Sr2Al7GaS14 (P1) / r2SCAN+rVV10 / energy of mixing from SrGa4S7 and SrAl4S7 in the C2/c structure: -0.114 meV/atom
SrAl2Ga2S7 (P-1) / CAM-B3LYP (remark: doubtful: it includes the strain energy of another functional's geometry) / energy of mixing from SrGa4S7 and SrAl4S7 in the C2/c structure: 1.595 meV/atom